Simulation summary

- monoclinic ordered CuGaSe₀.₅Te₁.₅ (space group C2): r2SCAN volume per atom 26 Å3/atom